Computed values

Formula	Space group	Case	Theory	Remark	Formation energy with Fermi level at valence band top (charge +1) [eV]	Formation energy with Fermi level at valence band top (charge 0) [eV]	Formation energy with Fermi level at valence band top (charge -1) [eV]
barium yttrium oxide	#62	substitutional magnesium on the yttrium site (Mg_Y), site 4c at 0.07 0.25 0.39, in the growth that favours it most	r2SCAN with HSE06 band edges	further charges may be stable	1.17	2.16	3.09